Calculated properties

When neutral interstitial Cu (Cu_i) in Mg3ICl5 (No. 157) (27-atom cell, μi = μi(pure element)) is calculated with rev-vdW-DF2, the defect formation energy is 3.5 eV.
We ran PBE+D3(BJ) on the (100) surface plane of In2AlP3 (No. 44) (t_film = 8.1 Å) and found that its electron affinity is 3.8 eV.
We ran PBE0@PBE on Ga3P2As (P3m1) and found that its calculated widest gap near the Fermi level is 2.734 eV and its calculated gap between filled and empty levels is 2.734 eV.
When the (110) surface plane of Li2SiO3 (No. 36) (t_film = 13.7 Å) is calculated with r2SCAN meta-GGA, the ionization energy is 7.1 eV.